When HgCd3TeSe3 (R3m, rhombohedral) is calculated with MACE-MPA-0 (machine-learned potential), the ΔE_f is -0.49 eV atom⁻¹.
When Ca2Zn6SiGe (Amm2, orthorhombic) is calculated with PET-OMat-S (machine-learned potential), the ΔE_f is -0.32 eV atom⁻¹.
When Li2CdGeSe2Te2 (Aem2, orthorhombic) is calculated with PET-OMAD-S+D3(BJ) (machine-learned potential), the mean atomic volume is 25.9 Å^3/atom.
We ran optPBE-vdW on IrCo5Ag2 (Amm2) (+1% uniaxial strain along [001]) and found that its computed electronic band gap is 0.00 eV.
When Mg2PdCu3 (R-3m) is calculated with r2SCAN, the computed electronic band gap is 0.00 eV.
We ran HSE06 on ordered In0.5Sc0.5N (P-3m1, trigonal) (remark: doubtful: it includes the strain energy of another functional's geometry) and found that its ΔE_f is -0.92 eV atom⁻¹.
We ran r2SCAN on Co2RhAl4 intermetallic (R-3m, rhombohedral) and found that its near-Fermi-level density of states (DOS, window half-width ≈ 0.2 eV) is 0.600 states/eV per atom.
We ran PBEsol on HgCu8 intermetallic (I4/mmm, tetragonal) and found that its near-Fermi-level density of states (DOS, window half-width ≈ 0.2 eV) is 0.303 states/eV per atom, its isotropic shear modulus μ (Hill approximation) is 48.35 GPa, its modulus of elasticity (Hill average) is 131.4 GPa, its c11 is 228.4 GPa, its c12 is 96.42 GPa and its c13 is 139.2 GPa.